Computed values

DFT (PBE) predicts that orthorhombic ThAs2O7 (Cmcm) has a formation energy of -2.02 eV per atom.